When an N atom (in NH2; bonded to 2 H, and to Si of the surface; donating an H bond to N; one of 2 alike) of reacted N2H4 (split into 2 × NH2 (on Si)) on clean NiSi(010) surface (indexed in Pnma with b as the shortest axis) (coverage 0.89 per nm²) is calculated with RPBE ΔSCF on r2SCAN+rVV10 geometries (remark: its lab check passed, but had no case like this; the thin slab distorts; the surface is metastable, as it has a lower form; other products may be lower), the E$_B$(N 1s) (E$_F$ = 0, calibrated to one experimental line) is 397.72 eV.
When an N atom (bonded to 2 C, and to Zn of the surface) of intact adsorbed pyridine on InGaZnO$_4$ (amorphous, bare surface) (coverage 0.86 per nm²) is calculated with PBEsol ΔSCF on r2SCAN+rVV10 geometries (remark: its lab check passed, but had no case like this; one small patch, and a learned potential made the glass), the E$_B$(N 1s) (adsorbate-free surface E$_{vac}$ = 0, calibrated to one experimental line) is 406.04 eV.
We ran r2SCAN ΔSCF on r2SCAN+rVV10 geometries on an N atom (in C2H6N; bonded to 2 C, and to Ti of the surface) of the adsorbed product of the step HfCp(NMe2)3 → Hf(C5H5)(NMe2)2* + NMe2* on pristine TiN (100) facet (coverage 0.86 per nm²) (remark: its lab check passed, but had no case like this; the program warned about the relaxation's electronic state; the product may have lower forms; the hole is probably overscreened in this small cell) and found that its E$_B$(N 1s) (E$_F$ = 0, calibrated to one experimental line) is 398.00 eV, its N 1s BE shift from the substrate signal is 0.78 eV and its relaxation contribution to the N 1s chemical shift with respect to the substrate peak is 1.08 eV.
We ran r2SCAN ΔSCF on r2SCAN+rVV10 geometries on a surface N atom (bonded to H and 3 Al; level with the adsorbate-free surface's top heavy atom) beside reacted H2 (split into H (on N) and H (on Al)) on pristine AlN (10$\bar{1}$0) facet (coverage 1.08 per nm²) (remark: its lab check passed, but had no case like this; other products may be lower) and found that its E$_B$(N 1s) (adsorbate-free surface E$_{vac}$ = 0, calibrated to one experimental line) is 402.70 eV, its N 1s BE shift from the substrate signal is 1.59 eV, its initial-state component of the N 1s binding energy shift with respect to the substrate line is 0.96 eV and its relaxation contribution to the N 1s chemical shift with respect to the substrate peak is 0.63 eV.
We ran HSE06 ΔSCF on r2SCAN+rVV10 geometries on an N atom (bonded to H and 2 C) of gaseous N,N'-di-tert-butylacetamidine (HtBu-amd) (isolated molecule) and found that its N 1s binding energy (referenced to the vacuum level, calibrated to one measured line) is 404.52 eV and its shift in N 1s core ionisation energy relative to nitrogen attached to 3 H in NH$_3$ gas is -1.00 eV.
When a surface N atom (bonded to N and 3 Si; 2.5 Å below the adsorbate-free surface's top heavy atom) beside reacted XeF2 (split into Xe (with no bond to the surface) and 2 × F (on Si)) on a-Si$_3$N$_4$ with 4.3 NH$_2$ sites and 4.3 NH sites per nm² of surface (coverage 0.86 per nm²) is calculated with HSE06 ΔSCF on r2SCAN+rVV10 geometries (remark: its lab check passed, but had no case like this; one small patch, and a learned potential made the glass; the surface is metastable, as it has a lower form; other products may be lower), the E$_B$(N 1s) (adsorbate-free surface E$_{vac}$ = 0, calibrated to one experimental line) is 403.77 eV and the N 1s BE shift from the substrate signal is 2.70 eV.
When an N atom (bonded to 2 C and Si, and to Al of the surface) of intact adsorbed SiH3(NMe2) on bare NiAl(110) (coverage 1.08 per nm²) is calculated with r2SCAN ΔSCF on r2SCAN+rVV10 geometries (remark: its lab check passed, but had no case like this), the E$_B$(N 1s) (E$_F$ = 0, calibrated to one experimental line) is 399.27 eV.
We ran r2SCAN ΔSCF on r2SCAN+rVV10 geometries on an N atom (in C6H20HfN3O3Sn; bonded to 2 C, Sn and Hf) of the adsorbed product of the step Hf-O-H* + Sn(NMe2)4 → Hf-O-Sn(NMe2)3* + HNMe2 (earlier: HfCl4 binds at O-H and loses Cl as HCl, then H2O replaces the grafted group's Cl with OH, releasing HCl (three times)) on (101)-oriented α-cristobalite SiO$_2$ with a single-silanol surface concentration of 4.9 × 10¹⁴ cm⁻² (coverage 0.61 per nm²) (remark: its lab check passed, but had no case like this; the product may have lower forms) and found that its E$_B$(N 1s) (adsorbate-free surface E$_{vac}$ = 0, calibrated to one experimental line) is 404.60 eV.